| compound | space group | case | functional | remark | result |
|---|---|---|---|---|---|
| WVSe4 | P-6m2 | -2.25% uniaxial strain along [1-100] | LDA | - | density of states within about 0.2 eV of the Fermi level 0.394 states/eV per atom; spin polarisation near the Fermi level -14.74 %; largest spin moment on one atom 0.596 μB |
| AgHF2 | R-3m | on the lattice of NaHF2 | PBE | - | calculated smallest direct gap 1.426 eV |
| rhombohedral InBN2 | R3m, #160 | at 2 GPa | PET-OMat-S (machine-learned potential) | without LO-TO splitting | highest zone-center phonon 1149 cm-1 |
| hexagonal Bi2InGaO6 | P-6m2, #187 | - | MACE-MPA-0 (machine-learned potential) | - | volume 14.7 Å³/atom |